{"formula": "RuVF8", "sg": "P2/c", "xc": "r²SCAN+U", "E_f [eV per atom]": -2.4}
{"formula": "monoclinic SrPS3", "sg": "P2_1/c", "xc": "DFT-r2SCAN", "calculated density [g/cc]": 2.94, "cohesive energy [eV per atom]": 4.13}
{"formula": "trigonal sodium hexafluorozirconate(IV)", "sg": "P-31m", "xc": "DD-r²SCANH with spin-orbit coupling", "DD-r2SCANH minimum direct gap minus fundamental gap [eV]": 0.03}
{"formula": "hexagonal ScMn6Al2Ge4", "sg": "P6/mmm", "xc": "DFT-r2SCAN", "E_f [eV per atom]": -0.2}
{"formula": "orthorhombic La5PtSi4", "sg": "Cmcm", "xc": "DFT-r2SCAN", "mean atomic volume [Å^3/atom]": 26}
{"formula": "LiYbSb", "sg": "P-62m", "xc": "DFT-r2SCAN", "rigidity modulus [GPa]": 33.3, "Young's modulus [GPa]": 79}
{"formula": "orthorhombic MgPtSi", "sg": "Pnma", "xc": "DFT-r2SCAN", "E_f [eV per atom]": -0.8}
{"formula": "cubic RbTlF2", "sg": "Fd-3m", "xc": "DFT-r2SCAN", "magnetization M [μB/atom]": 0.0}